Q: What does r2SCAN+rVV10 give for H at the coincidence interface of Cu(111) with two sheets of 2H-MoS2 (most energetically favourable site, 1 impurity atom per 1.04 nm², cell matching 19:12, misorientation 6.6°, strain on MoS2 -0.2%/-0.2%) (remark: an idealized interface, with no sites tried inside the MoS2)?
A: The nearest Cu neighbor distance of the H solute is 1.62 angstrom, the Bader partial charge of the H impurity atom is -0.27 e, the m_Hirshfeld of the H solute is 0.00 Bohr magnetons and the Voronoi volume of the H solute is 8.7 Å3.